{"compound": "HfV3CN2", "space_group": "Imm2", "system": "on the lattice of HfNb3CN2", "method": "mBEEF", "electronic density of states near the Fermi level (within about 0.2 eV) [states/eV per atom]": 0.698}
{"compound": "γ-MoNi3", "system": "+2.4% biaxial strain in the (010) plane", "method": "SOGGA11", "electronic density of states near the Fermi level (within about 0.2 eV) [states/eV per atom]": 0.731}
{"compound": "NiCo6Ge", "space_group": "P-6m2", "method": "PBEsol", "electronic density of states near the Fermi level (within about 0.2 eV) [states/eV per atom]": 1.144, "near-E_F spin polarization [%]": -68.72, "largest single-site spin moment (m_max) [μ_B]": 1.483}
{"compound": "PdNiSi", "space_group": "P4/nmm", "method": "LDA", "electronic density of states near the Fermi level (within about 0.2 eV) [states/eV per atom]": 0.130}
{"compound": "Rh5Mn", "space_group": "P-3m1", "method": "rVV10", "electronic density of states near the Fermi level (within about 0.2 eV) [states/eV per atom]": 1.436, "near-E_F spin polarization [%]": 2.20, "largest single-site spin moment (m_max) [μ_B]": 1.814}
{"compound": "Li3In2", "space_group": "R-3m", "system": "+1% biaxial strain in the (0001) plane", "method": "LAK", "electronic density of states near the Fermi level (within about 0.2 eV) [states/eV per atom]": 0.196}
{"compound": "CaPdAuGa2", "space_group": "I-4m2", "system": "at 2.5 GPa", "method": "HSE03", "electronic density of states near the Fermi level (within about 0.2 eV) [states/eV per atom]": 0.382}
{"compound": "Hf2OF5", "space_group": "Immm", "method": "BEEF-vdW", "electronic density of states near the Fermi level (within about 0.2 eV) [states/eV per atom]": 0.423}
{"compound": "LaNi2In", "space_group": "P63/mmc", "method": "PBEsol", "electronic density of states near the Fermi level (within about 0.2 eV) [states/eV per atom]": 0.688, "energy difference ΔE with respect to the Pmma phase [meV atom⁻¹]": 67.10}
{"compound": "Ir5CoAl4", "space_group": "P4/mmm", "system": "-0.5% biaxial strain in the (001) plane", "method": "PBEsol", "electronic density of states near the Fermi level (within about 0.2 eV) [states/eV per atom]": 0.513, "near-E_F spin polarization [%]": -58.32, "largest single-site spin moment (m_max) [μ_B]": 1.979, "E_MCA (positive: easy axis, negative: easy plane) [meV atom⁻¹]": 0.250, "magnetocrystalline anisotropy energy density (positive for an easy axis) [MJ/m³]": 3.038, "orbital magnetic moment of the most magnetic element [μ_B]": 0.025}
{"compound": "Ag", "space_group": "Im-3m", "system": "at 2 GPa", "method": "HSE06", "electronic density of states near the Fermi level (within about 0.2 eV) [states/eV per atom]": 0.249, "average Fermi velocity [10⁵ m/s]": 15.82, "elastic stiffness c11 [GPa]": 90.71, "elastic stiffness c12 [GPa]": 96.03, "elastic stiffness c44 [GPa]": 61.71}
{"compound": "Co2FeGa", "space_group": "Fm-3m", "method": "revTPSS", "electronic density of states near the Fermi level (within about 0.2 eV) [states/eV per atom]": 0.253, "average Fermi velocity [10⁵ m/s]": 6.521, "near-E_F spin polarization [%]": 65.66, "largest single-site spin moment (m_max) [μ_B]": 2.742}